Calculated properties

The etch step (*O)SiF3 + HF(g) + NH3(g) → *OH + NH3(g) + SiF4(g) (HF breaking the last Si-O back bond, with NH3 as the proton's relay; once the site has reacted with 2 HF) on amorphous SiO2 with 4.1 F per nm² (at the Si that starts bonded to F at 1.56, F at 1.57, F at 1.57 and O at 1.60 Å, whose 1.60 Å bond breaks, 1.45 nm² cell) was studied in r2SCAN+rVV10 (remark: one patch of a glass that a learned potential made; one site of one small amorphous model; the saddle covers only a later part of the step; the surface is metastable, as it has a lower form), where its Si-F distance at the transition state (a bond that the reaction forms) equals 1.58 Å, its N-H distance at the transition state (a bond that the reaction forms) equals 1.01 Å, its O-H distance at the transition state (a bond that the reaction forms) equals 1.12 Å, its scissile F–H bond length in the transition structure equals 2.46 angstrom, its scissile N–H bond length in the transition structure equals 1.43 angstrom and its scissile Si–O bond length in the transition structure equals 2.34 angstrom.
Within RPBE//r2SCAN+rVV10, the etch step *RuO3 + *F → RuO3F(g) (the Ru is an adatom, and takes F from the terrace) on Ru(10-10) bearing 1.1 terrace F per nm² (0.92 nm² surface cell) (remark: not checked against measurements; its electronic state is in doubt; r2SCAN+rVV10's magnetism here may be an artefact) is found to have an activation energy from the initial state of 0.29 eV and a reverse activation barrier relative to the adsorbed products of 0.09 eV.